Simulation summary

Within DFT (PBEsol), ScMnRh2 in P4/mmm is found to have a DOS near E$_F$ (about ±0.2 eV) of 0.441 states/eV per atom, a mean carrier speed at the Fermi energy of 3.857 10⁵ m/s, a spin polarisation near the Fermi level of 52.74 %, a Hill-averaged shear modulus G$_H$ of 78.78 GPa, a VRH Young's modulus of 205.4 GPa and an elastic modulus C$_{11}$ of 282.7 GPa.
Within MS0, tetragonal Ti$_8$Ir in I4/mmm (external pressure of 4 GPa) is found to have a DOS near E$_F$ (about ±0.2 eV) of 1.630 states/eV per atom.
cubic TiRh$_3$ in Pm$\bar{3}$m (biaxial ε$_∥$ = +1.2%, (110) plane) was studied in r2SCAN meta-GGA (remark: doubtful: the k-mesh, or the interpolation on it, may be too coarse), where its DOS near E$_F$ (about ±0.2 eV) equals 0.891 states/eV per atom.
Within r²SCAN+SOC, trigonal ordered Hf$_{0.5}$Zr$_{1.5}$PbAs in P3m1 (at the lattice parameters of HfZr$_3$Sb$_2$As$_2$) is found to have a DOS near E$_F$ (about ±0.2 eV) of 0.805 states/eV per atom.
Within r2SCAN meta-GGA, tetragonal MnFe$_4$Pd$_2$Ni in P4/mmm (+1.2% uniaxial deformation along [100]) is found to have a DOS near E$_F$ (about ±0.2 eV) of 0.642 states/eV per atom, a spin polarisation near the Fermi level of -58.78 %, a largest on-site spin moment of 3.569 μB, an energy difference ΔE with respect to the unstrained lattice of 1.354 meV/atom and a uniaxial normal stress (compression negative) of 2.453 GPa.
Within BEEF-vdW, monoclinic Rh$_3$Cu$_7$ in Cm is found to have a DOS near E$_F$ (about ±0.2 eV) of 0.769 states/eV per atom.
cubic In in Pa$\bar{3}$ was studied in HSE12s, where its DOS near E$_F$ (about ±0.2 eV) equals 0.447 states/eV per atom.
Within r2SCAN meta-GGA, tetragonal LaRuGe$_3$ in I4mm (at the lattice parameters of LaFeGe$_3$) is found to have a DOS near E$_F$ (about ±0.2 eV) of 0.347 states/eV per atom.
Within HSE06 hybrid DFT, rhombohedral NbB$_3$ in R$\bar{3}$m is found to have a DOS near E$_F$ (about ±0.2 eV) of 0.064 states/eV per atom.
Within HSE06 hybrid DFT, monoclinic Ta$_2$V$_4$FeIr in Pm is found to have a DOS near E$_F$ (about ±0.2 eV) of 0.420 states/eV per atom.
Within DFT (PBEsol), hexagonal NaSnSb in P6$_3$mc (at the lattice parameters of NaGeSb) is found to have a DOS near E$_F$ (about ±0.2 eV) of 0.108 states/eV per atom.
orthorhombic NbWCoCu in Pmm2 was studied in WC, where its DOS near E$_F$ (about ±0.2 eV) equals 0.741 states/eV per atom and its mean carrier speed at the Fermi energy equals 3.433 10⁵ m/s.